| crystal | system | theory | remark | result |
|---|---|---|---|---|
| an O vacancy with added S near the interface of amorphous HfO2 on amorphous InGa3Zn2O8 | 0.2 Å into the amorphous HfO2 from interface 1 | HISS | one site in one model; a metastable level in HSE06; the passivant doesn't stay bonded at the defect; the defect moves or rebonds away from this site; includes a wider rearrangement of the stack; the same calculation in HSE06 missed its lab check | E(+5/+4) − EV, with EV of amorphous InGa3Zn2O8 2.42 eV |
| N_O defect near the interface between amorphous Al2O3 and the amorphous InGa3Zn2O8 beneath it | 0.2 Å from interface 1 on the amorphous InGa3Zn2O8 side | HISS | one site in one model; a metastable level in HSE06; the glass itself may hold the carrier; includes a wider rearrangement of the stack; the same calculation in HSE06 missed its lab check | E(+2/+1) − EV, with EV of amorphous InGa3Zn2O8 3.01 eV |